First-principles data

When the etch step (*Si)2(*SiCl)SiCl + Cl(g) → (*Si)(*SiCl)SiCl2 + *Si (Cl• breaking the Si-Si back bond; doped with P; P in place of a subsurface Si, two bonds from the site) on (2×1) Si(100) with Cl on every dimer atom, one each (1.18 nm² cell) is calculated with rev-vdW-DF2//r2SCAN+rVV10 (remark: not checked against measurements; the radical is already chemically bound; without the halogen atom's spin-orbit coupling), the reactant adsorption energy before reaction (negative means binding) is -2.64 eV.
We ran HSE06-D3(BJ)//r2SCAN+rVV10 on the reaction O-BEt2* + O3 → O-BEt(OOOEt)* (oxidant's insertion; following O-H* + BEt3 → O-BEt2* + C2H6; the grafted B is bonded to one O of the surface) on alpha-cristobalite SiO₂ (101) surface, single silanol coverage 4.9 /nm² (1.63 nm² cell) (remark: not checked against measurements; a state may be no true minimum; an electron probably moves on adsorption; the surface has already gained unpaired spins) and found that its reactant adsorption energy (negative if bound) is -0.59 eV.